{"compound": "antiferrodistortive strontium titanium oxide", "system": "Mo(Ti) center, charge +1, spin 1/2, about C1 symmetry, nucleus: Ti with 6 O at 1.89 to 2.02 Å, 3.92 Å from the atom with the most spin", "method": "r2SCAN on HSE06 geometries", "remark": "some of the distortion may be the host's own", "site spin magnetisation (Voronoi-cell integration) [electrons]": 0.043}
{"compound": "C-type yttrium(III) oxide", "system": "Ni(Y) center, charge 0, spin 1/2, on the Y site with 6 O at a mean 2.28 Å, about Ci symmetry, nucleus: Y with 6 O at 2.23 to 2.34 Å, 3.96 Å from the atom with the most spin, mean of 2 alike", "method": "DD-PBE0 on HSE06 geometries", "site spin magnetisation (Voronoi-cell integration) [electrons]": 0.000}
{"compound": "rutile TiO2", "space_group": "P42/mnm", "system": "Tc on Ti's site, charge +2, spin 1/2, about C2 symmetry, nucleus: Ti with 6 O at 1.93 to 2.07 Å, 3.63 Å from the atom with the most spin, mean of 4 alike", "method": "DD-PBE0 on HSE06 geometries", "site spin magnetisation (Voronoi-cell integration) [electrons]": 0.008}
{"compound": "monoclinic HfO2", "system": "Tc on Hf's site, charge -2, spin 1/2, about C1 symmetry, nucleus: Hf with 7 O at 2.03 to 2.27 Å, 3.13 Å from the atom with the most spin", "method": "PBEsol on HSE06 geometries", "site spin magnetisation (Voronoi-cell integration) [electrons]": 0.001}